RhO(a) → Rh(a) + O(a) dissociation step on the Rh(100) facet by optB88-vdW//rev-vdW-DF2 (remark: the same calculation in rev-vdW-DF2 missed its lab check) => forward barrier Ea,fwd, referenced to the adsorbed reactant 0.24 eV